product complex for the gas-phase ligand-exchange reaction InH(CH3)2 + AlH3 → InH2(CH3) + AlH2(CH3), singlet
functional: ωB97X-D3(BJ)
Al-C distance (bond that the reaction forms): 1.95 Å
Al-C Mayer bond order (bond that the reaction forms): 1.09

the gas-phase protolysis Al(CH3)2Cl + (CH3)3CNH2 → Al((CH3)3CNH)(CH3)Cl + CH4
functional: ωB97X-D3(BJ)
Al-C distance (reacting bond in the first reactant): 1.94 Å
Al-C Mayer bond order (reacting bond in the first reactant): 1.10
Hirshfeld charge on the Al in the first reactant: 0.58 e
H-N distance (reacting bond in the second reactant): 1.02 Å
H-N Mayer bond order (reacting bond in the second reactant): 0.99